Crystal, Symmetry, Case, Theory, Remark, Result
single molybdenum adatom on suspended monolayer InSe without defects, -, -, HSE06+rVV10 on r²SCAN+rVV10 geometries, "the same calculation in r2SCAN+rVV10 missed its lab check; the top is a crossing of two electronic states; the highest hop lies on one face, not in the crossing", energy relative to the free atom (at the transition state for passing through) -0.79 eV
gaseous IrH3, -, name: iridium trihydride, binary-encounter-Bethe (BEB) theory on Hartree-Fock orbitals with an ωB97M-V threshold, "not checked against measurements; its ionization threshold is unsure; Hartree-Fock's electronic state may differ from DFT's; may be too high, from the shift of the highest orbital", "electron-impact ionization rate coefficient (Maxwellian electrons, kT = 2 eV) 5.5e-16 m³/s; electron-impact ionization rate coefficient (Maxwellian electrons, kT = 3 eV) 3.6e-15 m³/s; electron-impact ionization rate coefficient (Maxwellian electrons, kT = 5 eV) 1.9e-14 m³/s; electron-impact ionization rate coefficient (Maxwellian electrons, kT = 10 eV) 7.9e-14 m³/s"
clean W(110), -, "reaction [C2H3O2]* + MoCl5 → Cl* + [C2H3O2]MoCl4* at a full inhibitor layer of acetic acid (bound by AcOH → C2H3O2* + ½ H2; 7.4 per nm²), surface cell area 1.48 nm²", r²SCAN+rVV10, -, Bader charge of the reacting W atom at the transition state 0.41 e; Bader charge of the reacting O atom at the transition state -1.23 e; Bader charge of the reacting Mo atom at the transition state 1.96 e; Bader charge of the reacting Cl atom at the transition state -0.62 e
4H-carborundum, -, "fluorine interstitial defect, lowest-energy configuration for each charge state", r2SCAN, not checked against measurements, "relaxation volume (charge -1, Fermi level at the valence band top) 9.0 Å³; relaxation volume (charge -1, Fermi level at the conduction band bottom) 8.7 Å³; slope of the formation energy with tensile biaxial strain in the (001) plane (charge -1, Fermi level at the valence band top) -195 meV/%; slope of the formation energy with tensile strain under uniaxial stress along [100] (charge -1, Fermi level at the valence band top) -78 meV/%"
an isolated pair of neutral Ne and Ti atoms, -, "lowest electronic state found, the interaction energy over the bare nuclei's repulsion", scalar-relativistic r²SCAN, not checked against measurements; r2SCAN's free Ti atom has a configuration that isn't the lowest in CCSD(T), screening function (1.3 Å apart) 0.00534; screening function (1.4 Å apart) 0.00373; screening function (1.5 Å apart) 0.00255; screening function (1.6 Å apart) 0.00176; screening function (1.8 Å apart) 0.000845; screening function (2 Å apart) 0.000394
cubic nickel monoaluminide (NiAl), Pm-3m, "ledge along [011] on the (100) surface terminated by the Al layer, unreconstructed, one layer high, from the vicinal (3 -1 1) surface with terraces 6.1 Å wide, second lowest-energy edge termination in PBEsol at midway chemical potentials, whose least coordinated atom is Al with 6 neighbours, stoichiometric", RPBE on rescaled PBEsol geometries, the same calculation in r2SCAN+rVV10 missed its lab check, step formation energy per period 368 meV; step formation energy per length 89.2 meV/Å
elementary step MoCl₅* + H* → MoCl₄* + HCl* on hexagonal MoSi₂(10-11) with Si termination, -, -, rev-vdW-DF2, "this method missed its lab check; the surface itself rearranges; the saddle is only one stage's, and another may be higher; DFT didn't follow the whole path", activation barrier from the separately adsorbed reactants 1.48 eV
CHCHCHC/Ru(10-11), -, -, rev-vdW-DF2, this method missed its lab check, formation energy (against CH4(g) and H2(g)) 2.57 eV
interstitial Y in amorphous Ta₂N, -, "relaxed from the largest voids, site-averaged", r2SCAN, a learned potential made the glass, Bader charge of Y (at rest) 1.59 e; Bader volume of Y (at rest) 13.2 Å³; magnetic moment of Y (at rest) 0.0 μB; distance from Y to its nearest atom (at rest) 2.27 Å
InAs (F-43m) with Ge on 6.25% of the As sites (1.1×10²¹ cm⁻³), -, "periodic array of neutral dopants, at the undoped r2SCAN+rVV10 lattice, no spin-orbit coupling", TASK on r²SCAN geometries, not checked against measurements, shift of the valence band edge on doping (aligned at the host's cores) 0.205 eV; spectral weight kept by the valence band edge 92 %; share of the valence band edge on Ge 10 %; shift of the conduction band edge on doping (aligned at the host's cores) 0.154 eV; spectral weight kept by the conduction band edge 98 %; share of the conduction band edge on Ge 3.3 %
IrSi as a non-crystalline solid, -, liquid-quenched, LDA on PBEsol geometries, a learned potential made the glass, density of states at the Fermi level 0.29 states/(eV atom); energy above the Pnma crystal 0.259 eV/atom
glassy InGaZnO₄, -, "Zn atom (with a share of the trapped electrons; neighbours O at 1.99, 2.02, 2.04 and 2.19 Å; nearest metal In at 2.73 Å; 2.15 Å from the defect) at an O vacancy (charge 0; the missing O was bonded to 2 In, 1 Ga and 1 Zn; nearest metals In at 2.1 Å, Zn at 2.2 Å, In at 2.3 Å, Ga at 2.4 Å and Zn at 3.3 Å)", HSE06 ΔSCF on r²SCAN geometries, not checked against measurements; a learned potential made the glass, core-level Zn 2p binding-energy shift (relative to its element's mean in the defect-free film) -0.37 eV
gas-phase reaction GeFCl3 → GeFCl2 + Cl, -, -, ωB97M-V//PBE0-D3(BJ), -, bond dissociation enthalpy at 298 K 374.6 kJ/mol; Gibbs energy of reaction at 298 K and 1 bar 330 kJ/mol; Gibbs energy of reaction at 500 K and 1 bar 299 kJ/mol; Gibbs energy of reaction at 700 K and 1 bar 269 kJ/mol
V_O in amorphous In-Ga-Zn-O (In:Ga:Zn = 1:3:2 at. ratio), -, "168-atom supercell, sample 8", HSE06 + transition-state theory with r²SCAN prefactors, a learned potential made the glass; not checked against measurements, "activation energy of the defect's diffusivity (charge +2, 100 to 400 °C) 1.56 eV; log10 of the diffusivity's Arrhenius prefactor in cm²/s (charge +2, 100 to 400 °C) -1.2"
Al(N(CH₃)₂)* + H* → Al* + HN(CH₃)₂* on Al/Co-terminated CoAl(110), -, -, RPBE//rev-vdW-DF2, this method puts whole depositions too far uphill, reaction energy (each species adsorbed separately) 1.37 eV
wurtzite GaN with Ca on 8.33% of the cation sites and Sn on 8.33% of the cation sites, -, "stress-free, one quasi-random Ga40Ca4Sn4N48 cell, single domain", PBEsol, not checked against measurements, "piezoelectric constant e33 0.99 C/m²; piezoelectric constant e31 -0.46 C/m²; piezoelectric constant e15 -0.34 C/m²; piezoelectric constant e31,f of a clamped film -0.78 C/m²"
polar orthorhombic (Pca21) HfO2 with Sc on 6.25% of the cation sites and W on 3.12% of the cation sites, -, "stress-free, one quasi-random Hf29Sc2WO64 cell", PBEsol, not checked against measurements, lattice constant a 5.225 Å; lattice constant b 5.008 Å; lattice constant c 5.037 Å
"CH4 adsorbed on hydroxylated wurtzite ZnO(0001), with 5.6 bridging OH per nm²", -, "coverage 0.92 per nm², intact", r²SCAN+rVV10, the slab has an unscreened polarization field, net Bader charge on the adsorbate -0.02 e; vacuum level shift on adsorption 0.02 eV
insertion reaction Al(CH₃)₂Cl + SiCl₂ → Al(SiCl₃)(CH₃)₂ in the gas phase, -, -, ωB97M-V//ωB97X-D3(BJ), -, reaction enthalpy at 298 K -61.9 kJ/mol; Gibbs energy of reaction at 100 °C and 1 bar 1.0 kJ/mol; Gibbs energy of reaction at 200 °C and 1 bar 18.9 kJ/mol; Gibbs energy of reaction at 300 °C and 1 bar 36.8 kJ/mol; Gibbs energy of reaction at 400 °C and 1 bar 54.7 kJ/mol
AlNb₄C₃ MAX phase, -, r2SCAN lattice parameters and atomic positions, r²SCAN + spin-orbit coupling, -, "product ρλ of resistivity and mean free path (constant mean free path, along a) 18.7 ×10⁻¹⁶ Ω m²; product ρλ of resistivity and mean free path (constant mean free path, along c) 42.1 ×10⁻¹⁶ Ω m²; product ρλ of resistivity and mean free path (constant mean free path, from the conductivity's mean over directions) 23.0 ×10⁻¹⁶ Ω m²"
H_i in a-Ga-Zn-O (Ga:Zn = 1:1), -, "q = 0, d(H–Zn) = 1.72 Å, 1.81 Å, d_min(H···O) = 2.49 Å", r2SCAN, a learned potential made the glass, Bader charge of H -0.19 e
borophosphosilicate glass with three B and two P to 14 Si (modelled as Si28B6P4O75), -, "reaction Si-O + H2O → Si-OH + H-O of one molecule with one Si-O bond, at one 1.62 Å bond picked for a low transition state, with the attacked Si bonded to 4 O, and the leaving O to 2 Si at an angle of 144° to the bond", transition-state theory on r²SCAN+rVV10, not checked against measurements; the glass is a bond-switching model; no tunnelling or back reaction, "log10 of the prefactor in s⁻¹ (including the zero-point term, 900 °C) 11.4"
gas-phase reaction Hf(NEt2)(OMe)3 → HfH(OMe)3 + EtN=CHMe, -, -, ωB97M(2)//PBE0-D3(BJ), not checked against measurements; the saddle lies below the separated products, activation enthalpy at 298 K (one step) 162.0 kJ/mol
the gas-phase reaction MoO2Br2 + Si(OH)2(OSiH3)2 → MoO2(OSi(OH)(OSiH3)2)Br + HBr, -, second reactant: a molecular model of a geminal silanol; surface modeled: silica, ωB97X-D3(BJ), -, Mo-Br distance (reacting bond in the first reactant) 2.38 Å; Mo-Br Mayer bond order (reacting bond in the first reactant) 1.03; Hirshfeld charge on the Mo in the first reactant 0.83 e; H-O distance (reacting bond in the second reactant) 0.96 Å; H-O Mayer bond order (reacting bond in the second reactant) 0.93
reaction Ni(CH2CHCH2)(Cp)* → Ni(Cp)* + CH2CHCH2* on Ni(111), -, -, r²SCAN+rVV10//rev-vdW-DF2, "the same calculation in rev-vdW-DF2 missed its lab check; the path may rise further; only an estimate, as no saddle converged", activation barrier from the adsorbed reactant 0.60 eV; energy of the transition state relative to the gas-phase reactant -0.58 eV
an isolated pair of neutral Sb and La atoms, -, "lowest electronic state found, spin-unrestricted", scalar-relativistic r²SCAN, -, net number of unpaired spins (1.4 Å apart) 2; net number of unpaired spins (1.5 Å apart) 2; net number of unpaired spins (1.6 Å apart) 2; net number of unpaired spins (1.8 Å apart) 2; net number of unpaired spins (2 Å apart) 2; net number of unpaired spins (2.2 Å apart) 0.00
CCl4 adsorbed on bare Cu(111), -, "coverage 1.14 per nm², intact", r²SCAN+rVV10, "at best metastable, as a reacted form is lower in r2SCAN+rVV10", net Bader charge on the adsorbate -0.10 e; work function change on adsorption -0.78 eV
anatase TiO2, I41/amd, "N on O's site next to interstitial H, charge +1, spin 1/2, about Cs symmetry, nucleus: O with 3 Ti at 1.83 to 2.01 Å, 4.28 Å from the atom with the most spin", PBEsol on HSE06 geometries, this charge is never the stable one, isotropic ¹⁷O hyperfine coupling a -2.23 MHz; axial ¹⁷O hyperfine coupling b (A∥ = a + 2b) -3.64 MHz; quadrupole coupling eQVzz/h of ¹⁷O 1.08 MHz; net spin on the atom (in its Voronoi cell) 0.022 electrons
beta-gallia, -, "defect pair of an aluminum substitutional on gallium and interstitial oxygen, charge -1, spin 1/2, on the Ga site with 6 O at a mean 2.00 Å, about C1 symmetry, nucleus: Ga with 5 O at 1.86 to 1.99 Å, 1.99 Å from the atom with the most spin", DD-PBE0 on HSE06 geometries, this charge is never the stable one; the isotropic part lacks core polarization, isotropic ⁶⁹Ga hyperfine coupling a -82.1 MHz; axial ⁶⁹Ga hyperfine coupling b (A∥ = a + 2b) -1.41 MHz
gas-phase dissociative ionization e⁻ + SnH3(vinyl) → SnH2(vinyl) + H⁺ + 2 e⁻, -, -, CCSD(T)//ωB97X-D3(BJ), not checked against measurements, thermochemical threshold energy at 0 K 16.80 eV
missing O atom near the interface of amorphous HfO₂ with amorphous Al₂O₃, -, "0.9 Å into the amorphous HfO2 from interface 1, total charge +2, reaction: H in the O vacancy + H on a nearby anion → the vacancy + H2", r2SCAN, one path at one site in one model; may include a change elsewhere in the stack; not checked against measurements, forward barrier 1.10 eV
cubic Ti₂ZrH₄, Fd-3m, r2SCAN lattice parameters and atomic positions, r²SCAN + spin-orbit coupling, "its Fermi surface is small, so slight doping could change this greatly", ballistic conductance per area (across the (001) plane) 0.0284 ×10¹⁵ S/m²; ballistic conductance per area (across the (110) plane) 0.0291 ×10¹⁵ S/m²; ballistic conductance per area (across the (111) plane) 0.0288 ×10¹⁵ S/m²